We ran rev-vdW-DF2 on CF4* → CF3* + F* on Ru(0001) (remark: this method missed its lab check) and found that its activation barrier from the adsorbed reactant is 1.60 eV and its energy of the transition state relative to the gas-phase reactant is 1.45 eV.
We ran r2SCAN+rVV10//rev-vdW-DF2 on COH* → CO* + H* on Ir(111) (remark: the same calculation in rev-vdW-DF2 missed its lab check) and found that its activation barrier from the adsorbed reactant is 1.15 eV.
We ran RPBE//rev-vdW-DF2 on the reaction MoH2(cyclo[CCHCHCHCH])(Cp)* → MoH2(Cp)* + cyclo[CCHCHCHCH]* on Mo(321) and found that its activation barrier from the adsorbed reactant is 0.30 eV.
We ran rev-vdW-DF2 on the Rh(CH3)Cl2* fragmentation step giving RhCl2* + CH3* on an Rh(111) slab (remark: this method missed its lab check) and found that its activation barrier from the adsorbed reactant is 0.31 eV.
When scission of surface-bound CH3NH into surface-bound CH3 and NH on the N/Ti termination of TiN(100) is calculated with optB88-vdW//rev-vdW-DF2 (remark: the same calculation in rev-vdW-DF2 missed its lab check), the activation barrier from the adsorbed reactant is 2.39 eV.
We ran RPBE//rev-vdW-DF2 on CO2* → CO* + O* on Si-terminated tetragonal MoSi2(112) with 7.3 O/nm² preadsorbed (1.24 nm² cell) (remark: the surface itself rearranges; the layer rearranges into a lower form than its reference; the layer has a lower arrangement that the search missed; counts from the reactant's rearranged layer; the top may be too high, as its layer is in a higher form than the reactant's; may include a further rebuilding of the surface; only an estimate, as no saddle converged) and found that its activation barrier from the adsorbed reactant is 1.20 eV and its reverse activation barrier from the separately adsorbed products is 1.98 eV.